DFT results

Q: What does DFT-HSE06 give for Ag3Au2In5Se10 (space group P1, no. 1)?
A: The calculated band gap is 1.47 eV.